Calculated properties

* gallium(III) arsenide [F-43m], zinc interstitial at the As-core 90-degree Shockley partial, Burgers vector 1/6⟨112⟩, line along ⟨110⟩, glide plane (111), core structure: glide set, with the double-period reconstruction, one defect per 16.0 Å of line: r2SCAN meta-GGA (remark: this method missed its lab check in Si; the core shifts or is rebuilt, so it depends on the defects' spacing; includes the potential of a charged line, which depends on the cell) Eb to the dislocation (Eb > 0 attractive), EF − E_VBM = 0.2 eV 1.11 eV, Eb to the dislocation (Eb > 0 attractive), EF − E_VBM = 0.82 eV 3.05 eV
* silicon [Fd-3m], substitutional Pt on the Si site at a perfect 60° dislocation, Burgers vector 1/2⟨110⟩, line along ⟨110⟩, glide plane (111), core structure: glide set, with a 5/7 ring and its core atoms paired along the line, one defect per 15.4 Å of line: r2SCAN meta-GGA (remark: this method missed its lab check) Eb to the dislocation (Eb > 0 attractive), EF − E_VBM = 0.21 eV 1.61 eV, Eb to the dislocation (Eb > 0 attractive), EF − E_VBM = 0.34 eV 1.65 eV
* molybdenum [Im-3m], O_i at the pure edge dislocation, b = (1/2)⟨111⟩,, dislocation with b = 1/2⟨111⟩ lying along ⟨112⟩ in the (110) slip plane, defect–image distance 7.7 Å along the line: DFT (PBEsol) (remark: the same calculation in r2SCAN missed its lab check in other metals) defect–dislocation interaction energy, with attraction counted as positive 2.20 eV
* tungsten [Im-3m], substitutional Sb (W site) at the 1/2⟨111⟩ dislocation of edge character, dislocation with b = 1/2⟨111⟩ lying along ⟨112⟩ in the (110) slip plane, defect–image distance 7.7 Å along the line: r²SCAN on PBEsol geometries (remark: this method missed its lab check) defect–dislocation interaction energy, with attraction counted as positive 1.89 eV
* silicon carbide [P63mc], N_C at an a-type edge threading dislocation, 4H polytype, b = 1/3⟨11-20⟩, line direction [0001], slip plane (1-100), lowest-energy core found, defect spacing 10.1 Å along the line: HSE06 on r²SCAN geometries (remark: the same calculation in r2SCAN missed its lab check in Si; may not be converged with the cell's size; a better reconstructed core would probably bind less) Eb to the dislocation (Eb > 0 attractive), EF − E_VBM = 0.97 eV 1.61 eV, Eb to the dislocation (Eb > 0 attractive), EF − E_VBM = 1.89 eV 2.69 eV
* gallium(III) nitride [P63mc], H_N at the perfect basal screw dislocation, Burgers vector 1/3⟨11-20⟩, line along ⟨11-20⟩, core structure: shuffle set, in the middle of a six-membered ring, one defect per 12.7 Å of line: r2SCAN meta-GGA (remark: this method missed its lab check in Si) Eb to the dislocation (Eb > 0 attractive), EF − E_VBM = 0.16 eV 1.76 eV, Eb to the dislocation (Eb > 0 attractive), EF − E_VBM = 2.15 eV 2.71 eV
* ruthenium metal [P63/mmc], interstitial carbon at the prism-plane ⟨a⟩-type edge dislocation, dislocation with 1/3⟨11-20⟩ Burgers vector on the (1-100) slip plane, line sense along [0001], supercell length 8.5 Å per defect along the line: RPBE on PBEsol geometries (remark: the same calculation in r2SCAN missed its lab check in other metals) defect–dislocation interaction energy, with attraction counted as positive 1.39 eV
* germanium [Fd-3m], interstitial hydrogen atom at a 90° Shockley partial dislocation, Burgers vector 1/6⟨112⟩, line along ⟨110⟩, glide plane (111), core structure: glide set, with the double-period reconstruction, one defect per 16.1 Å of line: dielectric-dependent r²SCAN hybrid on r²SCAN geometries (remark: the same calculation in r2SCAN missed its lab check in Si; an electronic state is unsure) defect–dislocation binding energy at midgap EF, q = -1 at the core and q = +1 in the bulk, positive for attraction 0.54 eV